AgCdInS₃ (space group Cm, no. 8), (010) facet, thickness t = 4.1 Å by HSE06 hybrid DFT => average nearest-neighbour interatomic distance 2.420 angstrom, distance between the top and bottom atomic planes of the slab 2.823 angstrom, minimum interatomic distance 2.387 angstrom
A15 W₃Si, zinc-for-silicon substitution (Zn_{Si}), 1 out of 8 by DFT-LDA (remark: doubtful: it includes the strain energy of another functional's geometry) => substitution energy E_sub 0.65 eV